Computed values

vdW-DF gives a neutral Zr-on-Nb antisite in ZrTiNbN3 (C2/c) (36-atom cell) a DOS within ~0.4 eV of E_F of 0.417 states/eV per atom. optB88-vdW gives AlGaRu2Ta2 (Amm2) a DOS within ~0.4 eV of E_F of 0.621 states/eV per atom.